{"formula": "Pt₂PdSi₂", "sg": "P4/mbm, tetragonal", "xc": "r2SCAN+rVV10", "calculated band gap Eg [eV]": 0.0}
{"formula": "SnSiO₄", "sg": "P312, trigonal", "case": "+3% biaxial strain in the (0001) plane, other dimensions held", "xc": "r2SCAN", "CBM effective mass [mₑ]": 0.67}